{"formula": "HfNbN2", "sg": "P-6m2, no. 187", "xc": "DFT-r2SCAN", "orientationally averaged ρλ figure of merit [10⁻¹⁶ Ω m²]": 13.52, "resistivity–mean free path product in the basal plane [10⁻¹⁶ Ω m²]": 18.79, "ρ0λ along c [10⁻¹⁶ Ω m²]": 8.665, "Poisson's ratio νH in the Hill approximation": 0.257, "longitudinal wave velocity of the polycrystalline aggregate [km/s]": 6.896, "polycrystalline transverse sound velocity [km/s]": 3.945}
{"formula": "Rb2Sb2Al2O7", "sg": "P-3m1, no. 164", "xc": "DFT-PBEsol", "minimum optical phonon frequency ω_min at the Γ point (imaginary modes negative) [cm-1]": 39.06}